Calculated properties

[r2SCAN meta-GGA] cubic TiTaMoRu in F-43m, No. 216: ruthenium 4d occupation number per atom = 7.3, centroid of the occupied Ru 4d PDOS (EF = 0) = -2.74 eV
[r2SCAN meta-GGA] cubic Ta3Ni2Si in Fd-3m, No. 227: tantalum 5d occupation number per atom = 4.1, centroid of the occupied Ta 5d PDOS (EF = 0) = -2.54 eV, nickel 3d occupation number per atom = 8.8, centroid of the occupied Ni 3d PDOS (EF = 0) = -2.71 eV, silicon 3p occupation number per atom = 3.2, centroid of the occupied Si 3p PDOS (EF = 0) = -4.64 eV
[r2SCAN meta-GGA] Ag5Al in P2/m: silver 4d occupation number per atom = 9.8, centroid of the occupied Ag 4d PDOS (EF = 0) = -5.05 eV, aluminum 3p occupation number per atom = 2.6, centroid of the occupied Al 3p PDOS (EF = 0) = -3.61 eV
[r2SCAN+U] Ac4CuO7 in C2/m: oxygen 2p occupation number per atom = 4.7, centroid of the occupied O 2p PDOS (E_VBM = 0) = -1.73 eV